{"compound": "reaction RuCl(CO)4(g) + e⁻ → Ru(CO)4⁺(g) + Cl⁻(g) + e⁻", "method": "B2GP-PLYP-D3(BJ)//ωB97X-D3(BJ)", "remark": "not checked against measurements", "thermodynamic threshold energy at 0 K [eV]": 6.88}
{"compound": "dissociative (e,2e) reaction of gas-phase MoO3 leading to neutral MoO2 and the O⁺ ion", "method": "CCSD(T)//ωB97X-D3(BJ)", "remark": "not checked against measurements; some of this molecule's thresholds have a large triples correction", "thermodynamic threshold energy at 0 K [eV]": 19.48}
{"compound": "reaction MoO2F(g) + e⁻ → MoO2⁺(g) + F⁻(g) + e⁻", "method": "r²SCAN-D4//ωB97X-D3(BJ)", "remark": "not checked against measurements", "thermodynamic threshold energy at 0 K [eV]": 11.30}
{"compound": "gas-phase dissociative ionization e⁻ + H2 → H⁺ + H + 2 e⁻", "system": "parent molecule: hydrogen", "method": "ωB97M-V//ωB97X-D3(BJ)", "thermodynamic threshold energy at 0 K [eV]": 17.86}
{"compound": "the gas-phase dissociative ionization e⁻ + SO(OH)2 → SO(OH) + OH⁺ + 2 e⁻", "system": "parent molecule: sulfurous acid", "method": "PBE0-D3(BJ)//ωB97X-D3(BJ)", "remark": "not checked against measurements", "thermodynamic threshold energy at 0 K [eV]": 15.98}
{"compound": "the gas-phase dissociative electron attachment e⁻ + InCl3(NHMe2) → InCl2(NHMe2)⁻ + Cl", "method": "PBE0-D3(BJ)//ωB97X-D3(BJ)", "remark": "not checked against measurements", "thermodynamic threshold energy at 0 K [eV]": 1.40}
{"compound": "gas-phase ion-pair formation e⁻ + Ir(C5Me5)(cod) → Ir(C5Me5)⁻ + cod⁺ + e⁻", "system": "cod: 1,5-cyclooctadiene", "method": "ωB97M-V//ωB97X-D3(BJ)", "remark": "not checked against measurements", "thermodynamic threshold energy at 0 K [eV]": 12.85}
{"compound": "dissociative electron capture by gaseous TaHCl2 to give TaHCl⁻ and atomic chlorine", "method": "CCSD(T)//ωB97X-D3(BJ)", "remark": "not checked against measurements; a ground state's spin is unsure", "thermodynamic threshold energy at 0 K [eV]": 3.81}
{"compound": "the gas-phase dissociative electron attachment e⁻ + NbOBr → NbBr⁻ + O", "method": "CCSD(T)//ωB97X-D3(BJ)", "remark": "not checked against measurements; some of this molecule's thresholds have a large triples correction; a ground state's spin is unsure", "thermodynamic threshold energy at 0 K [eV]": 6.50}
{"compound": "dissociative (e,2e) reaction of gas-phase H2NCH2CH2NH2 leading to neutral NH2CHCH2NH2 and the H⁺ ion", "system": "parent molecule: ethylenediamine", "method": "B2GP-PLYP-D3(BJ)//ωB97X-D3(BJ)", "remark": "this method's mean absolute error is over its lab check's limit", "thermodynamic threshold energy at 0 K [eV]": 17.32}
{"compound": "gas-phase dissociative ionization e⁻ + guan → (CH3)2NC(N)NCH(CH3)2 + iPr⁺ + 2 e⁻", "system": "parent molecule: the neutral radical of the N,N'-diisopropyl-2-dimethylamidoguanidinato ligand", "method": "PBE0-D3(BJ)//ωB97X-D3(BJ)", "remark": "not checked against measurements", "thermodynamic threshold energy at 0 K [eV]": 10.32}
{"compound": "gas-phase dissociative ionization e⁻ + SnH3Et → SnH2Et + H⁺ + 2 e⁻", "method": "PBE0-D3(BJ)//ωB97X-D3(BJ)", "remark": "not checked against measurements", "thermodynamic threshold energy at 0 K [eV]": 16.73}
{"compound": "gas-phase dissociative electron attachment e⁻ + EtOH → CH3CHOH⁻ + H", "system": "parent molecule: ethanol", "method": "CCSD(T)//ωB97X-D3(BJ)", "remark": "not checked against measurements", "thermodynamic threshold energy at 0 K [eV]": 4.27}
{"compound": "ionizing collision of an electron with a free CoBr molecule yielding Co + Br⁺ + 2e", "method": "B2GP-PLYP-D3(BJ)//ωB97X-D3(BJ)", "remark": "not checked against measurements; the double hybrid and the other functionals disagree; includes a large, rough spin-orbit shift; spin-contaminated; an electronic state is unsure", "thermodynamic threshold energy at 0 K [eV]": 14.35}
{"compound": "Sb(SH)2⁻ + SH channel of dissociative attachment to Sb(SH)3 in the gas phase", "method": "PBE0-D3(BJ)//ωB97X-D3(BJ)", "remark": "not checked against measurements", "thermodynamic threshold energy at 0 K [eV]": 0.76}
{"compound": "gas-phase dissociative electron attachment e⁻ + Mo(NtBu)Me2 → Mo(NtBu)Me⁻ + CH3", "method": "B2GP-PLYP-D3(BJ)//ωB97X-D3(BJ)", "remark": "not checked against measurements; spin-contaminated", "thermodynamic threshold energy at 0 K [eV]": 1.81}